First-principles data

According to r²SCAN, Ta3Sn (Pm-3n) has a transport spin polarisation Pt (negative for minority spin) of 0.00 %, a lowest plasma frequency ωp along any direction of 3.92 eV, a max. eigenvalue of the ωp tensor of 3.92 eV, a ρλ product of 10.9 10⁻¹⁶ Ω m², a ρλ along the best axis of 10.9 10⁻¹⁶ Ω m² and a resistivity–mean free path product along the least favorable axis of 10.9 10⁻¹⁶ Ω m².

At the r²SCAN level, Hf3C2O (C2/m) shows a transport spin polarisation Pt (negative for minority spin) of 0.00 %, a lowest plasma frequency ωp along any direction of 3.87 eV, a max. eigenvalue of the ωp tensor of 5.60 eV, a ρλ product of 16.1 10⁻¹⁶ Ω m², a ρλ along the best axis of 11.8 10⁻¹⁶ Ω m² and a resistivity–mean free path product along the least favorable axis of 20.7 10⁻¹⁶ Ω m².

At the r²SCAN level, VTaSi4 (P2) shows a transport spin polarisation Pt (negative for minority spin) of 0.00 %, a lowest plasma frequency ωp along any direction of 2.38 eV, a max. eigenvalue of the ωp tensor of 3.56 eV, a ρλ product of 23.0 10⁻¹⁶ Ω m², a ρλ along the best axis of 22.0 10⁻¹⁶ Ω m² and a resistivity–mean free path product along the least favorable axis of 24.0 10⁻¹⁶ Ω m².

At the r²SCAN level, Ca4Se3 (R-3m) shows a transport spin polarisation Pt (negative for minority spin) of 0.00 %, a lowest plasma frequency ωp along any direction of 0.57 eV, a max. eigenvalue of the ωp tensor of 1.20 eV, a ρλ product of 141.5 10⁻¹⁶ Ω m², a ρλ along the best axis of 104.8 10⁻¹⁶ Ω m² and a resistivity–mean free path product along the least favorable axis of 471.2 10⁻¹⁶ Ω m².

At the r²SCAN level, Ga3Nb2 (Fdd2) shows a transport spin polarisation Pt (negative for minority spin) of 0.00 %, a lowest plasma frequency ωp along any direction of 3.43 eV, a max. eigenvalue of the ωp tensor of 3.72 eV, a ρλ product of 16.5 10⁻¹⁶ Ω m², a ρλ along the best axis of 15.2 10⁻¹⁶ Ω m² and a resistivity–mean free path product along the least favorable axis of 17.6 10⁻¹⁶ Ω m².

According to r²SCAN, Hf2O (P-31m) has a transport spin polarisation Pt (negative for minority spin) of 0.00 %, a lowest plasma frequency ωp along any direction of 2.03 eV, a max. eigenvalue of the ωp tensor of 3.54 eV, a ρλ product of 31.0 10⁻¹⁶ Ω m², a ρλ along the best axis of 18.2 10⁻¹⁶ Ω m² and a resistivity–mean free path product along the least favorable axis of 47.8 10⁻¹⁶ Ω m².

According to r2SCAN+rVV10, Sn2NiLu2 (C2/m) has a transport spin polarisation Pt (negative for minority spin) of 0.00 %, an rms group velocity of electrons at the Fermi energy of 3.36 10⁵ m/s, a lowest plasma frequency ωp along any direction of 2.54 eV, a ρλ product of 21.9 10⁻¹⁶ Ω m², a ρλ along the best axis of 19.2 10⁻¹⁶ Ω m² and a resistivity–mean free path product along the least favorable axis of 26.2 10⁻¹⁶ Ω m².

According to r²SCAN, Cd2Pt3 (I4/mmm) has a transport spin polarisation Pt (negative for minority spin) of 0.00 %, a lowest plasma frequency ωp along any direction of 4.93 eV, a max. eigenvalue of the ωp tensor of 7.02 eV, a ρλ product of 10.1 10⁻¹⁶ Ω m², a ρλ along the best axis of 8.1 10⁻¹⁶ Ω m² and a resistivity–mean free path product along the least favorable axis of 19.7 10⁻¹⁶ Ω m².

At the r²SCAN level, NiAs-type AlP (P63/mmc) shows a transport spin polarisation Pt (negative for minority spin) of 0.00 %, a lowest plasma frequency ωp along any direction of 2.75 eV, a max. eigenvalue of the ωp tensor of 3.70 eV, a ρλ product of 43.9 10⁻¹⁶ Ω m², a ρλ along the best axis of 31.3 10⁻¹⁶ Ω m² and a resistivity–mean free path product along the least favorable axis of 55.0 10⁻¹⁶ Ω m².

At the r²SCAN level, In2Ti3 (P4/m) shows a transport spin polarisation Pt (negative for minority spin) of 0.00 %, a lowest plasma frequency ωp along any direction of 1.49 eV, a max. eigenvalue of the ωp tensor of 1.67 eV, a ρλ product of 42.7 10⁻¹⁶ Ω m², a ρλ along the best axis of 31.7 10⁻¹⁶ Ω m² and a resistivity–mean free path product along the least favorable axis of 51.7 10⁻¹⁶ Ω m².

At the r²SCAN level, Pd2NbAl (P4/mmm) shows a transport spin polarisation Pt (negative for minority spin) of 0.00 %, a lowest plasma frequency ωp along any direction of 4.95 eV, a max. eigenvalue of the ωp tensor of 6.35 eV, a ρλ product of 9.1 10⁻¹⁶ Ω m², a ρλ along the best axis of 7.7 10⁻¹⁶ Ω m² and a resistivity–mean free path product along the least favorable axis of 14.2 10⁻¹⁶ Ω m².

According to r²SCAN, Sc3SiS2 (Immm) has a transport spin polarisation Pt (negative for minority spin) of 0.00 %, a lowest plasma frequency ωp along any direction of 3.89 eV, a max. eigenvalue of the ωp tensor of 4.49 eV, a ρλ product of 19.3 10⁻¹⁶ Ω m², a ρλ along the best axis of 17.2 10⁻¹⁶ Ω m² and a resistivity–mean free path product along the least favorable axis of 21.3 10⁻¹⁶ Ω m².

According to r²SCAN, Ru2Tc (Cmcm) has a transport spin polarisation Pt (negative for minority spin) of 0.00 %, a lowest plasma frequency ωp along any direction of 6.73 eV, a max. eigenvalue of the ωp tensor of 7.79 eV, a ρλ product of 6.0 10⁻¹⁶ Ω m², a ρλ along the best axis of 5.0 10⁻¹⁶ Ω m² and a resistivity–mean free path product along the least favorable axis of 6.8 10⁻¹⁶ Ω m².

According to r²SCAN, NaCaPt4 (F-43m) has a transport spin polarisation Pt (negative for minority spin) of 0.00 %, a lowest plasma frequency ωp along any direction of 4.41 eV, a max. eigenvalue of the ωp tensor of 4.41 eV, a ρλ product of 17.5 10⁻¹⁶ Ω m², a ρλ along the best axis of 17.5 10⁻¹⁶ Ω m² and a resistivity–mean free path product along the least favorable axis of 17.5 10⁻¹⁶ Ω m².

According to r²SCAN, B2 RuSc (Pm-3m) has a transport spin polarisation Pt (negative for minority spin) of 0.00 %, a lowest plasma frequency ωp along any direction of 7.64 eV, a max. eigenvalue of the ωp tensor of 7.64 eV, a ρλ product of 6.5 10⁻¹⁶ Ω m², a ρλ along the best axis of 6.5 10⁻¹⁶ Ω m² and a resistivity–mean free path product along the least favorable axis of 6.5 10⁻¹⁶ Ω m².

According to r2SCAN+rVV10, SnIr2Y2 (Immm) has a transport spin polarisation Pt (negative for minority spin) of 0.00 %, an rms group velocity of electrons at the Fermi energy of 4.81 10⁵ m/s, a lowest plasma frequency ωp along any direction of 3.15 eV, a ρλ product of 16.5 10⁻¹⁶ Ω m², a ρλ along the best axis of 11.4 10⁻¹⁶ Ω m² and a resistivity–mean free path product along the least favorable axis of 29.5 10⁻¹⁶ Ω m².

According to r2SCAN+rVV10, Bi2SnIn2 (C2/m) has a transport spin polarisation Pt (negative for minority spin) of 0.00 %, an rms group velocity of electrons at the Fermi energy of 12.16 10⁵ m/s, a lowest plasma frequency ωp along any direction of 7.72 eV, a ρλ product of 9.9 10⁻¹⁶ Ω m², a ρλ along the best axis of 9.6 10⁻¹⁶ Ω m² and a resistivity–mean free path product along the least favorable axis of 10.4 10⁻¹⁶ Ω m².

According to r²SCAN, Al4Ag (R-3m) has a transport spin polarisation Pt (negative for minority spin) of 0.00 %, a lowest plasma frequency ωp along any direction of 8.20 eV, a max. eigenvalue of the ωp tensor of 8.47 eV, a ρλ product of 9.1 10⁻¹⁶ Ω m², a ρλ along the best axis of 8.6 10⁻¹⁶ Ω m² and a resistivity–mean free path product along the least favorable axis of 9.3 10⁻¹⁶ Ω m².

According to r²SCAN, Pb3Au (I-42m) has a transport spin polarisation Pt (negative for minority spin) of 0.00 %, a lowest plasma frequency ωp along any direction of 3.38 eV, a max. eigenvalue of the ωp tensor of 4.71 eV, a ρλ product of 20.9 10⁻¹⁶ Ω m², a ρλ along the best axis of 15.2 10⁻¹⁶ Ω m² and a resistivity–mean free path product along the least favorable axis of 25.7 10⁻¹⁶ Ω m².

At the r2SCAN+rVV10 level, Pd2SbTe (P-6m2) shows a transport spin polarisation Pt (negative for minority spin) of 0.00 %, an rms group velocity of electrons at the Fermi energy of 7.20 10⁵ m/s, a lowest plasma frequency ωp along any direction of 5.39 eV, a ρλ product of 12.1 10⁻¹⁶ Ω m², a ρλ along the best axis of 11.8 10⁻¹⁶ Ω m² and a resistivity–mean free path product along the least favorable axis of 12.8 10⁻¹⁶ Ω m².

At the r2SCAN+rVV10 level, MgTlCs2Br6 (Fm-3m) shows a transport spin polarisation Pt (negative for minority spin) of 0.00 %, an rms group velocity of electrons at the Fermi energy of 3.54 10⁵ m/s, a lowest plasma frequency ωp along any direction of 1.61 eV, a ρλ product of 68.9 10⁻¹⁶ Ω m², a ρλ along the best axis of 68.9 10⁻¹⁶ Ω m² and a resistivity–mean free path product along the least favorable axis of 68.9 10⁻¹⁶ Ω m².

According to r²SCAN, Ca3Al (Pnma) has a transport spin polarisation Pt (negative for minority spin) of 65 %, a lowest plasma frequency ωp along any direction of 1.14 eV, a max. eigenvalue of the ωp tensor of 1.42 eV, a ρλ product of 85.6 10⁻¹⁶ Ω m², a ρλ along the best axis of 75.7 10⁻¹⁶ Ω m² and a resistivity–mean free path product along the least favorable axis of 100.1 10⁻¹⁶ Ω m².

At the r2SCAN+rVV10 level, BaPd2Bi (Pmmn) shows a transport spin polarisation Pt (negative for minority spin) of 0.00 %, an rms group velocity of electrons at the Fermi energy of 5.20 10⁵ m/s, a lowest plasma frequency ωp along any direction of 1.73 eV, a ρλ product of 23.4 10⁻¹⁶ Ω m², a ρλ along the best axis of 13.6 10⁻¹⁶ Ω m² and a resistivity–mean free path product along the least favorable axis of 57.2 10⁻¹⁶ Ω m².

According to r²SCAN, Ni2LaSi2 (C2/c) has a transport spin polarisation Pt (negative for minority spin) of 0.00 %, a lowest plasma frequency ωp along any direction of 2.65 eV, a max. eigenvalue of the ωp tensor of 3.94 eV, a ρλ product of 16.7 10⁻¹⁶ Ω m², a ρλ along the best axis of 13.7 10⁻¹⁶ Ω m² and a resistivity–mean free path product along the least favorable axis of 25.0 10⁻¹⁶ Ω m².